Formula, Space group, Case, Functional, Remark, Interatomic distance of the most elongated Ba-O neighbor pair at 55% strain in tension [Å], Interatomic distance of the most elongated Ba-O neighbor pair at 57.5% strain in tension [Å]
BaTiO3, P4mm, "tetragonal perovskite structure, in tension along [001], other stresses relaxed", r2SCAN, "in r2SCAN the structure is unstable, or nearly so, even before it's strained; the structure may change to another form before the highest stress", 3.282, 3.400